At the harmonic transition-state theory on RPBE//rev-vdW-DF2 level, HCOOH* → CHOH* + O* on Mo(110) precovered with 8.9 Cl/nm² (slab cell with a surface area of 1.12 nm²) (remark: the layer rearranges into a higher form than its reference, and a lower one may exist; any barrier to entering the layer is left out) shows a log10(reaction probability per collision from the gas) at 300 °C, site blocking by the layer ignored of -20.2.

According to harmonic transition-state theory on r²SCAN+rVV10//rev-vdW-DF2, the reaction Ru(C6H6)(chd)* → Ru(cyclo[CCHCHCHCHCH])(chd)* + H* on Ru(0001) precovered with 10.1 H per nm² (1.59 nm² cell, chd: 1,3-cyclohexadiene) (remark: the same calculation in rev-vdW-DF2 missed its lab check on clean surfaces' barriers; the search may have missed a lower arrangement of the layer; any barrier to entering the layer is left out; may be too fast, as any rise to the separated fragments isn't counted) has a log10(reaction probability per collision from the gas) at 300 °C, site blocking by the layer ignored of 0.0.

At the harmonic transition-state theory on RPBE//rev-vdW-DF2 level, the decomposition of surface-bound RhCl(PF₃)₂ to surface-bound Rh(PF₃)₂ and Cl on Rh(111) with 3.8 coadsorbed NH per nm² (slab cell with a surface area of 1.57 nm²) (remark: may be too fast, as any rise to the separated fragments isn't counted) shows a log10(reaction probability per collision from the gas) at 300 °C, site blocking by the layer ignored of 0.0.